Simulation summary

HSE06 ΔSCF on r²SCAN+rVV10 geometries gives a C atom (bonded to 3 H and C; one of 4 alike) of intact adsorbed Hf(NEtMe)4 on bare (10$\bar{1}$0) face of AlN (θ = 0.59 nm⁻²) (remark: its lab check passed, but had no case like this; partly dissociated, with a bond stretched by over 18%; at best metastable, as a reacted form is lower) an E$_B$(C 1s) (adsorbate-free surface E$_{vac}$ = 0, calibrated to one experimental line) of 289.86 eV.